Ti$_{2}$CuAl [#123] | PET-OMat-S (machine-learned potential) | lowest zone-center optical phonon frequency (negative if imaginary): 159.3 cm-1
TaV$_{2}$MoO$_{6}$ [#146] | DFT (r2SCAN) (remark: doubtful) | E$_{form}$: -2.47 eV per atom
Ba$_{2}$IBr$_{3}$ [#115] | MACE-MPA-0 (machine-learned potential) | E$_{form}$: -2.27 eV per atom
SnZnSe$_{2}$ [#186] | DFT (r2SCAN) | directional harmonic mean hole mass ⟨1/m$_{h}$*⟩⁻¹: 0.460 mₑ